[ωB97M-V//ωB97X-D3(BJ)] gas-phase dissociation InMe2(OH)⁻ → InMe2 + OH⁻ (remark: not checked against measurements): dissociation energy at 0 K = 2.68 eV
[r2SCAN+rVV10] bare W(110), reaction HfCp(NMe2)3 → Hf(C5H5)(NMe2)2* + NMe2* (HfCp(NMe2)3 = (cyclopentadienyl)tris(dimethylamido)hafnium) at a full inhibitor layer of benzenethiol (bound by PhSH → C6H5* + S* + ½ H2; 2.0 per nm²), 1.48 nm² cell (remark: the inhibitors move aside, over an unknown barrier): reacting Hf-N distance at the transition state = 3.14 Å, reacting N-W distance at the transition state = 2.18 Å